Calculated properties

| formula | symmetry | case | method | remark | conduction-band effective mass [m₀] |
|---|---|---|---|---|---|
| C22H12S4 | P-1 | at 3 GPa | DFT (LDA) | - | 2.94 |
| AlNi2Hf2As | #122 | - | r2SCAN+rVV10 | doubtful: the result may have an error that comes from the set-up or the analysis | 0.63 |
| Ge2N2O | #36 | sheared by +3.38% between the [100] and [010] axes | rMGGAC | - | 0.33 |
| Al6P4SbAs | #21 | - | DFT-HSE06 | doubtful | 0.31 |
| RbSrSb | P63/mmc | - | SCAN+rVV10 | - | 0.39 |
| GaTlF6 | #148 | - | DFT-r2SCAN | - | 0.57 |
| C5FeSe5 | C2/c | - | rVV10 | - | 2.78 |
| PbSnSSe | Pmm2 | - | TASK | - | 0.23 |
| BaSiP2O8 | #12 | -1.6% biaxial strain parallel to (001) | DFT-r2SCAN | - | 0.55 |
| C2N2S3 | #62 | pressure: 4 GPa | rev-vdW-DF2 | - | 0.71 |
| C16H16N2Se4 | #2 | - | DFT-r2SCAN | - | 2.13 |
| copper(I) cyanide | #183 | +1.2% biaxial strain parallel to (11-20) | DFT-r2SCAN | doubtful | 0.36 |